Q: What does r²SCAN+rVV10 give for P-3m1 ZrSe$_{2}$(0001) on P-3m1 MgAl$_{2}$C$_{2}$(0001)?
A: The work of separation is 0.493 J/m², the shortest distance across is 2.90 Å and the interface dipole is 1.28 eV.

Task: estimate the r²SCAN+rVV10 result for P6/mmm NbB$_{2}$(10-11) on Pm-3n Nb$_{3}$Au(110).
Answer: work of separation 4.21 J/m², shortest distance across 2.17 Å and contact potential 0.309 eV

Q: What does r²SCAN+rVV10 give for Fm-3m LaMg3(110) on P63/mmc Ti2AlN(0001), fit 2?
A: The work of separation is 2.88 J/m², the shortest distance across is 2.91 Å and the contact potential is -1.20 eV.

Q: What does r²SCAN+rVV10 give for Fd-3m YIr$_{2}$(110) on Pm-3m TiRu(110)?
A: The work of separation is 4.69 J/m², the shortest distance across is 2.31 Å and the contact potential is -0.0814 eV.

Q: What does r²SCAN+rVV10 give for P2$_{1}$/c SrNb$_{2}$O$_{6}$(011) on Fm-3m CaS(100)?
A: The work of separation is 0.630 J/m², the shortest distance across is 2.28 Å and the interface dipole is -0.761 eV.

Q: What does r²SCAN+rVV10 give for P2$_{1}$2$_{1}$2$_{1}$ BaGeO$_{3}$(001) on P-4m2 AlGaAs$_{2}$(001) [zincblende (100)]?
A: The work of separation is 0.820 J/m², the shortest distance across is 1.92 Å and the interface dipole is -2.22 eV.

Task: estimate the r²SCAN+rVV10 result for Fm-3m Al(110) on Pnma Bi$_{2}$S$_{3}$(100) (remark: this method failed a lab check: work of separation).
Answer: work of separation 0.632 J/m²

Q: What does r²SCAN+rVV10 give for P6$_{3}$/mmc Mg(0001) on I4/mmm BaO$_{2}$(001) (remark: this method failed a lab check: work of separation)?
A: The work of separation is 5.25 J/m².

Q: What does r²SCAN+rVV10 give for P4/nmm ZrSiSe(001) on P4$_{2}$/nmc ZrO$_{2}$(001) (remark: this method failed a lab check: work of separation)?
A: The work of separation is 1.37 J/m².

Q: What does r²SCAN+rVV10 give for P4/mmm Ba$_{2}$Nb$_{5}$O$_{9}$(001) on Fm-3m Al(100)?
A: The work of separation is 1.22 J/m², the shortest distance across is 1.93 Å and the contact potential is -1.15 eV.

Q: What does r²SCAN+rVV10 give for Pnma Ni$_{2}$Si(100) on Fm-3m Rh(110)?
A: The work of separation is 4.99 J/m², the shortest distance across is 2.30 Å and the contact potential is 0.275 eV.

Task: estimate the r²SCAN+rVV10 result for F-43m ZnSe(110) on Fm-3m LaP(100).
Answer: work of separation 0.580 J/m², shortest distance across 2.43 Å and interface dipole 1.28 eV

Q: What does r²SCAN+rVV10 give for monoclinic HfO2 (10-1)/K2PtCl4 (111)?
A: The work of separation is 0.573 J/m², the shortest distance across is 2.49 Å and the interface dipole is 0.986 eV.

Q: What does r²SCAN+rVV10 give for C2/m Sb$_{2}$AsS$_{2}$(20-1) on R3m BaTiO$_{3}$(11-20)?
A: The work of separation is 0.530 J/m², the shortest distance across is 2.52 Å and the interface dipole is 0.679 eV.

Task: estimate the r²SCAN+rVV10 result for R-3m YOF(0001) on Cm AlGa$_{3}$N$_{4}$(010) [wurtzite (11-20)].
Answer: work of separation 0.724 J/m², shortest distance across 1.74 Å and interface dipole -1.05 eV

Task: estimate the r²SCAN+rVV10 result for Cmc2$_{1}$ Ag$_{2}$GeS$_{3}$(010) on R-3m YOF(01-12), lattice match 2.
Answer: work of separation 0.947 J/m², shortest distance across 1.82 Å and interface dipole 1.17 eV